{"formula": "monoclinic intermetallic Ag2In3", "sg": "C2/m, monoclinic", "case": "(100) surface plane, slab thickness = 9.0 Å", "xc": "PBEsol", "surface energy per unit area [J m⁻²]": 0.46}
{"formula": "monoclinic intermetallic Ba3Ga2", "sg": "C2/c, monoclinic", "xc": "r2SCAN+SOC", "remark": "doubtful: it includes the strain energy of another functional's geometry", "formation energy from the elements [eV per atom]": -0.40}
{"formula": "orthorhombic TaW5As6 (tantalum tungsten arsenide)", "sg": "Amm2, orthorhombic", "xc": "rVV10", "remark": "doubtful: it includes the strain energy of another functional's geometry", "formation energy from the elements [eV per atom]": 0.27}
{"formula": "trigonal Ni6Cu3Sn2Sb (nickel copper tin antimonide)", "sg": "P-3m1, trigonal", "case": "Li at the Ni position (LiNi) (next to 4 Cu, 1 Sb and 3 Sn), 1 out of 24", "xc": "PBEsol", "substitution energy E_sub [eV]": -0.27}
{"formula": "tetragonal Nb3Si2 (niobium silicide)", "sg": "P4/mbm, tetragonal", "case": "Ir at the Nb position (IrNb) (6-fold site), 1 out of 18", "xc": "r2SCAN", "a [Å]": 6.761, "c lattice constant [Å]": 3.457, "mean dopant-site bond length (CN = 6) [Å]": 2.523, "relative change in mean atomic volume [%]": -0.503}
{"formula": "rhombohedral intermetallic SrCa2Zn2Ga2", "sg": "R-3m, rhombohedral", "xc": "PET-OMAD-S (machine-learned potential)", "remark": "without LO-TO splitting", "ω_max(Γ) [cm^-1]": 194}
{"formula": "cubic intermetallic Zr3Sn", "sg": "Pm-3m, cubic", "xc": "HSE06", "density of states within about 0.2 eV of the Fermi energy [states/eV per atom]": 0.778, "mean Fermi velocity ⟨v_F⟩ [10⁵ m/s]": 3.501}
{"formula": "orthorhombic BaMgTe2O7", "sg": "Ama2, orthorhombic", "case": "Bi at the Te position (BiTe) (4-fold site), 1 out of 12", "xc": "r2SCAN+D3(BJ)-ATM", "total spin magnetic moment of the cell [μB]": 1, "largest single-site spin moment (m_max) [μB]": 0.177}
{"formula": "IrPt2Zn", "sg": "Cmmm", "case": "neutral Zn-on-Pt antisite, 32-atom cell", "xc": "r2SCAN", "mean outward displacement of first-shell atoms from the defect site [Å]": -0.012, "largest displacement of a host atom [Å]": 0.116}
{"formula": "trigonal Sc3Sb2S", "sg": "P-3m1, trigonal", "xc": "mBEEF", "density of states within about 0.4 eV of the Fermi energy [states/eV per atom]": 0.351}
{"formula": "tetragonal intermetallic MnPt14Pd", "sg": "P4/mmm, tetragonal", "xc": "r2SCAN+rVV10", "density of states within about 0.4 eV of the Fermi energy [states/eV per atom]": 1.238, "electron spin polarization in an energy window around E_F [%]": 3.69, "largest single-site spin moment (m_max) [μB]": 4.143}
{"formula": "tetragonal intermetallic MnCo4", "sg": "I4/m, tetragonal", "case": "(110) surface plane, slab thickness = 11.6 Å", "xc": "PBEsol", "remark": "doubtful", "magnetic moment [μB/atom]": 1.24}